Simulation summary

We ran r2SCAN+rVV10 on CuGeO3 in C2/m, monoclinic and found that its phonon contribution to the Helmholtz free energy (T = 50 K) is 73 meV/atom, its phonon contribution to the Helmholtz free energy (T = 100 K) is 71 meV/atom, its phonon contribution to the Helmholtz free energy (T = 200 K) is 63 meV/atom, its phonon contribution to the Helmholtz free energy (T = 298 K) is 47 meV/atom, its phonon contribution to the Helmholtz free energy (T = 600 K) is -35 meV/atom and its phonon contribution to the Helmholtz free energy (T = 1000 K) is -199 meV/atom. We ran DFT-r2SCAN on AgO6RhTe in P-31c, trigonal and found that its phonon contribution to the Helmholtz free energy (T = 50 K) is 65 meV/atom, its phonon contribution to the Helmholtz free energy (T = 100 K) is 64 meV/atom, its phonon contribution to the Helmholtz free energy (T = 200 K) is 54 meV/atom, its phonon contribution to the Helmholtz free energy (T = 298 K) is 37 meV/atom, its phonon contribution to the Helmholtz free energy (T = 600 K) is -52 meV/atom and its phonon contribution to the Helmholtz free energy (T = 1000 K) is -225 meV/atom. When CuInSiTe4 in I-4, tetragonal is calculated with r2SCAN+rVV10, the phonon contribution to the Helmholtz free energy (T = 50 K) is 25 meV/atom, the phonon contribution to the Helmholtz free energy (T = 100 K) is 18 meV/atom, the phonon contribution to the Helmholtz free energy (T = 200 K) is -8 meV/atom, the phonon contribution to the Helmholtz free energy (T = 298 K) is -45 meV/atom, the phonon contribution to the Helmholtz free energy (T = 600 K) is -203 meV/atom and the phonon contribution to the Helmholtz free energy (T = 1000 K) is -472 meV/atom. When SrSnTeO6 in P312 is calculated with DFT-r2SCAN, the phonon contribution to the Helmholtz free energy (T = 50 K) is 69 meV/atom, the phonon contribution to the Helmholtz free energy (T = 100 K) is 67 meV/atom, the phonon contribution to the Helmholtz free energy (T = 200 K) is 58 meV/atom, the phonon contribution to the Helmholtz free energy (T = 298 K) is 41 meV/atom, the phonon contribution to the Helmholtz free energy (T = 600 K) is -45 meV/atom and the phonon contribution to the Helmholtz free energy (T = 1000 K) is -213 meV/atom. When OZr3 in P6322, hexagonal is calculated with DFT-r2SCAN, the phonon contribution to the Helmholtz free energy (T = 50 K) is 42 meV/atom, the phonon contribution to the Helmholtz free energy (T = 100 K) is 39 meV/atom, the phonon contribution to the Helmholtz free energy (T = 200 K) is 25 meV/atom, the phonon contribution to the Helmholtz free energy (T = 298 K) is 1 meV/atom, the phonon contribution to the Helmholtz free energy (T = 600 K) is -114 meV/atom and the phonon contribution to the Helmholtz free energy (T = 1000 K) is -325 meV/atom. We ran DFT-r2SCAN on AuIn3O6 in P-1, triclinic and found that its phonon contribution to the Helmholtz free energy (T = 50 K) is 61 meV/atom, its phonon contribution to the Helmholtz free energy (T = 100 K) is 59 meV/atom, its phonon contribution to the Helmholtz free energy (T = 200 K) is 49 meV/atom, its phonon contribution to the Helmholtz free energy (T = 298 K) is 30 meV/atom, its phonon contribution to the Helmholtz free energy (T = 600 K) is -62 meV/atom and its phonon contribution to the Helmholtz free energy (T = 1000 K) is -242 meV/atom. We ran DFT-r2SCAN on Nb2O12Y5 in C2/m, monoclinic and found that its phonon contribution to the Helmholtz free energy (T = 50 K) is 62 meV/atom, its phonon contribution to the Helmholtz free energy (T = 100 K) is 61 meV/atom, its phonon contribution to the Helmholtz free energy (T = 200 K) is 52 meV/atom, its phonon contribution to the Helmholtz free energy (T = 298 K) is 36 meV/atom, its phonon contribution to the Helmholtz free energy (T = 600 K) is -52 meV/atom and its phonon contribution to the Helmholtz free energy (T = 1000 K) is -223 meV/atom. When AlAs2K2Na in Ibam, orthorhombic is calculated with r2SCAN+rVV10, the phonon contribution to the Helmholtz free energy (T = 50 K) is 28 meV/atom, the phonon contribution to the Helmholtz free energy (T = 100 K) is 24 meV/atom, the phonon contribution to the Helmholtz free energy (T = 200 K) is 3 meV/atom, the phonon contribution to the Helmholtz free energy (T = 298 K) is -29 meV/atom, the phonon contribution to the Helmholtz free energy (T = 600 K) is -170 meV/atom and the phonon contribution to the Helmholtz free energy (T = 1000 K) is -417 meV/atom. We ran DFT-r2SCAN on Mg2Pd in Fd-3m, cubic and found that its phonon contribution to the Helmholtz free energy (T = 50 K) is 33 meV/atom, its phonon contribution to the Helmholtz free energy (T = 100 K) is 29 meV/atom, its phonon contribution to the Helmholtz free energy (T = 200 K) is 11 meV/atom, its phonon contribution to the Helmholtz free energy (T = 298 K) is -17 meV/atom, its phonon contribution to the Helmholtz free energy (T = 600 K) is -147 meV/atom and its phonon contribution to the Helmholtz free energy (T = 1000 K) is -379 meV/atom. When InBF4 in Pnma is calculated with DFT-r2SCAN, the phonon contribution to the Helmholtz free energy (T = 50 K) is 67 meV/atom, the phonon contribution to the Helmholtz free energy (T = 100 K) is 61 meV/atom, the phonon contribution to the Helmholtz free energy (T = 200 K) is 39 meV/atom, the phonon contribution to the Helmholtz free energy (T = 298 K) is 9 meV/atom, the phonon contribution to the Helmholtz free energy (T = 600 K) is -116 meV/atom and the phonon contribution to the Helmholtz free energy (T = 1000 K) is -336 meV/atom. When Cu2CdGeSe2S2 in Fmm2 is calculated with DFT-r2SCAN, the phonon contribution to the Helmholtz free energy (T = 50 K) is 31 meV/atom, the phonon contribution to the Helmholtz free energy (T = 100 K) is 26 meV/atom, the phonon contribution to the Helmholtz free energy (T = 200 K) is 5 meV/atom, the phonon contribution to the Helmholtz free energy (T = 298 K) is -27 meV/atom, the phonon contribution to the Helmholtz free energy (T = 600 K) is -167 meV/atom and the phonon contribution to the Helmholtz free energy (T = 1000 K) is -412 meV/atom. When As2Ru3Ti2 in R3m, rhombohedral is calculated with DFT-r2SCAN, the phonon contribution to the Helmholtz free energy (T = 50 K) is 38 meV/atom, the phonon contribution to the Helmholtz free energy (T = 100 K) is 36 meV/atom, the phonon contribution to the Helmholtz free energy (T = 200 K) is 22 meV/atom, the phonon contribution to the Helmholtz free energy (T = 298 K) is -2 meV/atom, the phonon contribution to the Helmholtz free energy (T = 600 K) is -118 meV/atom and the phonon contribution to the Helmholtz free energy (T = 1000 K) is -331 meV/atom.